DFT results

DFT (r2SCAN) gives an O atom (bonded to 4 Zn; 2.98 Å from the defect) at an O vacancy holding one H (charge -1; as H on metal; the missing O was bonded to 1 In, 1 Ga and 2 Zn; nearest metals Zn at 1.6 Å, In at 1.6 Å, Zn at 2.1 Å, Zn at 2.4 Å and Ga at 2.9 Å) in amorphous oxide with a metal composition of In:Ga:Zn = 1:1:4 (remark: such values missed their lab check; a learned potential made the glass; it may ionize in a larger cell; metals trap two of the electrons, and in HSE06 such forms are almost never as stable as charge +1) a ¹⁷O quadrupole coupling constant (C_Q) of -2.47 MHz and a quadrupolar asymmetry parameter η_Q of 0.73.

rev-vdW-DF2 predicts that CH₃Cl(a) → CH₃(a) + Cl(a) on the Ru(0001) facet (remark: this method missed its lab check) has an E_TS − E_IS, with the adsorbed reactant as initial state of 0.61 eV and an E_TS relative to the gas-phase reactant of -0.05 eV.

DD-PBE0 + transition-state theory with r²SCAN prefactors gives H at an interstitial site in amorphous In-Ga oxide (In:Ga = 3:1 at. ratio) (180-atom sample no. 7) (remark: a learned potential made the glass; the activation energy is too high, to judge by measurements) a defect diffusivity at 100 °C in charge state +1, as log10(D in cm²/s) of -17.1, a defect diffusivity at 200 °C in charge state +1, as log10(D in cm²/s) of -13.7, a defect diffusivity at 300 °C in charge state +1, as log10(D in cm²/s) of -11.5 and a defect diffusivity at 400 °C in charge state +1, as log10(D in cm²/s) of -9.9.

rev-vdW-DF2 predicts that the surface reaction ScCl₃(ads) + Al(ads) → ScCl₂(ads) + AlCl(ads) on Al/Sc-terminated Al₃Sc(111) (remark: this method missed its lab check) has an activation barrier from reactants adsorbed at infinite separation of 0.93 eV.

r²SCAN-D4//ωB97X-D3(BJ) predicts that gaseous Ni(NH3) (name: amminenickel) (remark: not checked against measurements) has a VDE (fragmented anion, loosely held together) of 1.20 eV.

HSE06 ΔSCF on r²SCAN geometries gives a Zn atom (neighbours O at 1.91, 2.01 and 2.05 Å; H at 1.67 Å; nearest metal Zn at 2.66 Å; 1.67 Å from the defect) at an O vacancy holding one H (charge -1; as H on metal; the missing O was bonded to 2 In and 2 Zn; nearest metals In at 1.3 Å, In at 1.7 Å, In at 2.8 Å, Zn at 3.8 Å and Ga at 3.8 Å) in amorphous oxide with a metal composition of In:Ga:Zn = 3:1:2 (remark: not checked against measurements; a learned potential made the glass; metals trap two of the electrons, and in HSE06 such forms are almost never as stable as charge +1; without the cell's charged background, about 0.2 eV higher per unit of positive charge) a Zn 2p chemical shift in binding energy, referenced to the average of all Zn sites in the defect-free film of 0.12 eV.

DFT (PBEsol) predicts that rock salt AlN with Mg on 25% of the cation sites and Hf on 25% of the cation sites (stress-free, one quasi-random Al24Mg12Hf12N48 cell) (remark: the same calculation in r2SCAN+rVV10 missed its lab check) has an energy above the wurtzite phase of -43.3 meV per formula unit.

ωB97M-V//ωB97X-D3(BJ) gives the gas-phase dissociative electron attachment e⁻ + WO(OMe)2 → W(OMe)2⁻ + O (remark: not checked against measurements) a thermochemical threshold E_th(0 K) of 7.23 eV.

RPBE + Boltzmann transport gives CaPd₅ (P6/mmm, No. 191) (remark: the same calculation in r2SCAN missed its lab check) an electrical resistivity due to phonon scattering at 373 K, current along a of 29.9 μΩ·cm, a c-axis phonon-limited resistivity at 373 K of 22.3 μΩ·cm and a ρ_ph,avg at 373 K (average over directions) of 26.9 μΩ·cm.

ωB97M-V//ωB97X-D3(BJ) predicts that SnH₂(PH₃) → SnH(PH₃) + H (gas phase) (remark: not checked against measurements) has a D_0 of 2.69 eV.

ωB97X-D3(BJ) predicts that gaseous Ni(CO)2(PH3)⁻ (doublet, anion of: dicarbonyl(phosphine)nickel) has a Ni Hirshfeld charge of -0.30 e, a net charge on each carbonyl ligand from Hirshfeld population analysis of -0.32 e, a Hirshfeld partial charge on the phosphine ligand of -0.07 e, a Hirshfeld spin population on the Ni atom of 0.15, a Hirshfeld spin density on each carbonyl ligand of 0.33 and a Hirshfeld spin population summed over the atoms of the phosphine ligand of 0.18.

DFT (PBEsol) gives the band of the Si-N stretch of NH bonded to two Si (mixed with the rock of NH2 bonded to Si; bend of NH bonded to two Si; one mode per cell) on amorphous Si₃N₄ surface terminated with 4.3 NH₂ and 4.3 NH groups per nm² (1.2 nm² cell) (remark: not checked against measurements; one small patch, and a learned potential made the glass; less sure, as it couples to atoms that were held; rough, from few k-points) an infrared intensity per cell, sum of the two in-plane polarizations of 140 km/mol.

CCSD(T)//PBE0-D3(BJ) gives the gas-phase reaction GaMe2(NCO) → GaMe2 + NCO (remark: not checked against measurements) an enthalpy of bond dissociation at 298 K of 459.9 kJ/mol.

ωB97X-D3(BJ) predicts that gaseous TeH(vinyl) (name: hydrido(vinyl)tellurium) has a Te Hirshfeld charge of 0.07 e, a Hirshfeld net atomic charge of the lone H substituent at the central Te of 0.00 e and a net Hirshfeld charge of the vinyl fragment of -0.07 e.

DFT-LDA predicts that perovskite-type SrTiO₃ ((111) film clamped to the lattice of BaSnO3, space group Cc, pseudocubic axes a ≤ b ≤ c) (remark: not checked against measurements) has a cell length a of 3.973 Å, a lattice parameter b of 3.981 Å, a unit-cell edge length c of 3.981 Å, a formula unit volume V_fu of 62.69 Å^3, a mean angle subtended at a shared anion by adjacent octahedral cations of 166.5 ° and a maximum lattice angle deviation from 90° of 3.2 °.

r²SCAN+rVV10//rev-vdW-DF2 gives CH3C(CH3)NCCH2 adsorbed on Si-terminated NiSi2(111) (remark: the same calculation in rev-vdW-DF2 missed its lab check) an energy of formation from CH₄(g), NH₃(g) and H₂(g) of 5.25 eV.

r²SCAN+rVV10 gives the band of the O-H stretch of hydrogen-bonded OH bonded to Si (the 3rd highest in wavenumber of 3 such; one mode per cell) at the reacting site after the step O-H* + SiMe3(NMe2) → O-SiMe2(NMe2)* + CH4 on amorphous SiO₂ slab bearing 4.1 OH per square nanometer of surface (1.5 nm² cell) (remark: one small patch, and a learned potential made the glass; noisy force constants; the product may have lower forms) an axial component of the bond's Cartesian interatomic force constant of 22.0 eV/Å².

ωB97X-D3(BJ) gives the transition state of the gas-phase oxidative addition IrCl(CO)2 + H2 → IrH2Cl(CO)2 (singlet path, step 2 of 2) a bond length d_H–H of the cleaving bond of 1.19 Å, a bond order (Mayer) of the cleaving H–H bond of 0.29, an Ir–H distance for the shorter bond formed in the reaction of 1.58 Å, a Mayer bond order of the shorter Ir-H bond formed in the reaction of 0.71, an Ir···H separation for the longer bond made in the reaction of 1.64 Å and an Ir-H Mayer index, longer of the reaction's new bonds of 0.63.

transition-state theory on rev-vdW-DF2//r²SCAN+rVV10 gives the reaction O-H* + MoF6 → O-MoF5* + HF (first ligand exchange) on hydroxyl-covered α-Al₂O₃(0001) surface bearing 15.3 bridging OH groups nm⁻² (1.37 nm² cell) (remark: r2SCAN+rVV10 missed its lab check on barriers) a log10[k(100 °C)/s⁻¹], starting from an intermediate of 9.9, a log10[k(200 °C)/s⁻¹], starting from an intermediate of 10.7, a log10[k(300 °C)/s⁻¹], starting from an intermediate of 11.3 and a log10[k(400 °C)/s⁻¹], starting from an intermediate of 11.7.

r²SCAN+rVV10 predicts that the reaction O-H* + AlCl3 → O-AlCl2* + HCl (first ligand exchange) on hydroxylated monoclinic HfO2(-111), with 2.3 terminal OH and 2.3 bridging OH per nm² (1.31 nm² cell) (remark: other bonds change too; the saddle covers only part of the step; the saddle may be that of another motion; charges from the smooth valence density) has a net Bader charge of the reacting H at the TS of 0.66 e, a net Bader charge of the reacting Al at the TS of 2.41 e and a net Bader charge of the reacting Cl at the TS of -0.79 e.

r²SCAN+rVV10//rev-vdW-DF2 gives CH₃N(CH₂)CHCN(CH₂)CH₃* dissociation to CH₃N(CH₂)CCHN(CH₂)CH₂* + H* on Ni-terminated δ-Ni₂Si(100) (cell axes ordered b < a < c) (remark: the same calculation in rev-vdW-DF2 missed its lab check; the barrier may be too low, as DFT didn't follow the whole path) an E_TS − E_IS, with the adsorbed reactant as initial state of 1.01 eV.

r²SCAN+rVV10 gives Si(100)-(2×1), with one H on each dimer atom, after replacing 5.1 H per nm² by Cl (1.18 nm² cell) a mean Bader charge of added Cl bonded to 1 Si of -0.76 e and a mean length of the Cl-Si bonds formed by added Cl with Si coordination number 1 of 2.064 Å.

DFT-LDA gives Ti-substituted ZrO₂ with the tetragonal P42/nmc structure and an Ti cation fraction of 6.25% (clamped to the polar phase's (111) plane at +1% biaxial strain, in its own lowest orientation, one quasi-random Zr30Ti2O64 cell) (remark: the same calculation in r2SCAN+rVV10 missed its lab check) a direction-averaged clamped-strain static permittivity of 44.0, a static ε^S_33 in the film frame, fourfold axis at ~55° to the film normal of 36.7, a lowest principal clamped static permittivity ε^S of 20.2, an intermediate principal static κ at fixed strain of 47.6 and an ε_max^S (static, largest principal value) of 64.3.

optB88-vdW//rev-vdW-DF2 predicts that chlorine transfer from adsorbed SiCl₂ to the Si-terminated TiSi(210) surface (b < c < a setting) to form adsorbed SiCl (remark: the same calculation in rev-vdW-DF2 missed its lab check) has an E_TS − E_IS, with the adsorbed reactant as initial state of 0.11 eV and an E_TS relative to the gas-phase reactant of -2.31 eV.

DFT-LDA predicts that a stack of α-In2Se3-type Ga2Se3 (fourfold side up), α-In2Se3-type Ga2Se3 (fourfold side down) and α-In2Se3-type Ga2Se3 (fourfold side down) (bottom to top) in AcBbA BaAcB AbBcA stacking (sites lettered from the bottom, anions in capitals) (remark: not checked against measurements; rough, as the gap is nearly or fully closed) has an electrostatic potential difference (vacuum above minus vacuum below) of -770.5 mV and an OOP 2D polarization (positive when pointing up) of -6.822 pC/m.

DFT (r2SCAN) predicts that wurtzite Al₀.₆₇Sc₀.₃₃N with 4.17% Gd on the cation sublattice (stress-free, one quasi-random Al30Sc16Gd2N48 cell, uniform polarization reversal through the layered hexagonal structure) (remark: the same calculation in r2SCAN+rVV10 missed its lab check; real films switch at far lower fields) has an intrinsic coercive field from max. dE/dP along the path, forward switching of 13.9 MV/cm and an E_c,int from the path's maximum slope, backward direction of 14.9 MV/cm.

DFT (r2SCAN) gives Ti₂Ni₂In (P4₂/mnm, No. 136) (r2SCAN structure) a product of bulk resistivity and electron mean free path for current along a, with constant mean free path of 27.0 ×10⁻¹⁶ Ω m², a ρλ along the c axis at constant λ of 8.90 ×10⁻¹⁶ Ω m² and a resistivity-mean free path product ρλ in the constant-λ approximation (from the orientationally averaged conductivity) of 16.1 ×10⁻¹⁶ Ω m².

r²SCAN+rVV10 predicts that a parallel bilayer of BN sliding from Ab Bc to Ab Ca stacking (at +4% biaxial strain, sites lettered from the bottom, anions in capitals) (remark: this method missed its lab check) has a domain wall width w_shear (FK model) of 6.29 nm.

DFT (PBEsol) predicts that wurtzite ZnO with 33.3% Mg on the cation sublattice ((0001) film at +2% biaxial strain, one quasi-random Zn32Mg16O48 cell) (remark: not checked against measurements) has a c-axis longitudinal acoustic velocity with piezoelectric stiffening of 6.23 km s⁻¹.

rev-vdW-DF2 gives the reaction Mo((CH3)3CN)2(N(CH3)2)2* → Mo((CH3)3CN)2(CH3NCH2)(N(CH3)2)* + H* on Mo(110) precovered with 3.4 N(CH3)2 per nm² (1.75 nm² cell) (remark: this method missed its lab check on clean surfaces' barriers; the layer rearranges into a higher form than its reference, and a lower one may exist; it binds differently on the clean surface) a ΔE_TS relative to the clean surface (gas-phase reference for both) of 4.73 eV.

CCSD(T)//ωB97X-D3(BJ) predicts that the gas-phase reaction MoOCl4 + Si(OH)(OSiH3)3 → MoO(OH)Cl3 + SiCl(OSiH3)3 (second reactant: a molecular model of a lone silanol; surface modeled: silica) (remark: not checked against measurements) has an enthalpy change from reactants to products at 298 K of 20.2 kJ/mol.

r²SCAN molecular dynamics gives one impact of a neutral 15 eV He atom on clean (100)-oriented tungsten surface (incident along the normal, on a line that passes 1.19 Å from W at the top and 1.11 Å from W 1.5 Å below the top, slab at 0 K, depths below the host's highest atom, negative above it) (remark: one trajectory, not a mean) a ΔPE at 45.8 fs of 0.57 eV and a ΔPE at 91 fs of 0.95 eV.